[hybrid DFT (HSE06)] La2Se3 (space group Pnma): theoretical E_g = 1.30 eV; vs experimental value: La2Se3 (I-43d): band gap 2.3 eV
[r2SCAN+rVV10] α-MoO₃, (010)-oriented surface: E_surf = 0.21 J/m2
[r2SCAN+U] Ti3O4 (space group Pmmm): volume per atom = 10.8 Å^3/atom
[DFT (r2SCAN)] Sc5Ge2S3 (space group C2/m): theoretical E_g = 0.00 eV
[r2SCAN+rVV10] OsSbP (space group P2₁/c): D_calc = 10.60 g/cc, formation energy with respect to competing phases = 76 meV atom⁻¹, cohesive energy = 5.19 eV/atom
[hybrid DFT (HSE06)] Cs₂LaSb₄O₁₂Cl (space group R3̄): theoretical minimum direct band gap = 4.10 eV
[DFT (r2SCAN)] ordered K₀.₅Na₀.₅NbO₃ (space group P4mm), (001)-oriented surface (remark: may be polar): E_surf = 0.82 J/m2
[DFT-PBEsol] Na3Er4CuPd24O32 (space group Imm2): D_calc = 8.61 g/cc, formation energy with respect to competing phases = 21 meV atom⁻¹, DOS(E_F) = 0.19 per eV per atom